Calculated properties

C$_{2}$Ta$_{2}$Zr in Immm, orthorhombic | r2SCAN | Zr 4d contribution to N(E$_{F}$) in states per eV per Zr atom 0.32 | Ta 5d contribution to N(E$_{F}$) in states per eV per Ta atom 0.47 | C 2p contribution to N(E$_{F}$) in states per eV per C atom 0.070